Computed values

- adatom–rest-atom Si(111)(2×2) dosed from the pristine state to 5.9 adsorbed HBr per nm², removal of one surface atom as SiHBr2(g), 1.53 nm² surface cell: HSE06//r2SCAN+rVV10 (remark: not checked against measurements; a rebuilt layer, which a real surface needn't reach; an upper bound) removal energy (at the easiest site found, with any ligands taken from the surface) 2.53 eV
- Ge dangling bond back-bonded to three Ge atoms near the GeO2/Ge(001) interface, 1.5 Å into the Ge from interface 2, total charge 0, reaction: Ge• + H2O → Ge-OH + H: LC-ωPBE (remark: one path at one site in one model; the end is hardly a minimum; not checked against measurements) energy of the final state relative to the neutral dangling bond alone and H2O in the gas 1.44 eV